First-principles data

With r2SCAN, we obtain for Ni at the Σ3(112)[1-10] symmetric tilt GB in fcc Rh (substituting for Rh, 5.65 solute atoms per nm²) a shortest Ni-Rh distance of 2.48 Å, a shortest Ni-Ni distance of 2.69 Å, a Bader charge of the Ni solute of 0.20 e and an expansion normal to the boundary, relative to the clean one of -0.16 Å.